Simulation summary

Compound; Symmetry; Theory; Mean distance from the Ga site to its 4 nearest neighbours [Å]
monoclinic GaBrI2; Cm, monoclinic; HSE06+D3; 2.534